{"compound": "tetragonal Ag2 Cu1 P1 S4", "space_group": "I-4", "method": "r²SCAN", "calculated band-gap energy [eV]": 1.51}
{"compound": "monoclinic Na4 O3 Sn1 (010)", "space_group": "Cc", "method": "r²SCAN", "surface formation energy [J m-2]": 0.55}